crystal; case; method; Si-I distance (bond that the reaction breaks) [Å]; Si-I Mayer bond order (bond that the reaction breaks); H-N distance (bond that the reaction breaks) [Å]; H-N Mayer bond order (bond that the reaction breaks); Si-N distance (bond that the reaction forms) [Å]; Si-N Mayer bond order (bond that the reaction forms)
pre-reaction complex of the gas-phase protolysis SiH2I2 + HN(CH3)2 → SiH2IN(CH3)2 + HI; singlet; ωB97X-D3(BJ); 2.45; 1.06; 1.02; 0.95; 2.19; 0.44